First-principles data

| crystal | symmetry | system | functional | result |
|---|---|---|---|---|
| IrNi2GaB | P4/mmm | - | HSE06 | electronic DOS in a window of about ±0.2 eV centered on the Fermi energy 0.362 states/eV per atom |
| InMn | P6/mmm, hexagonal | ε = +2% along [11-20], all other strain components zero | SevenNet-0 (machine-learned potential) | E_strained − E_unstrained 2.892 meV/atom; uniaxial stress σ (positive in tension) 2.307 GPa |